DFT results

With r²SCAN+D4, with independent particles, we obtain for CdI2-type rhodium ditelluride (gap: HSE06, wavelength: 276, period: 111, width: 33, height: 167) a refractive index n of the film at 276 nm of 1.87 and a k_film(276 nm) of 2.16.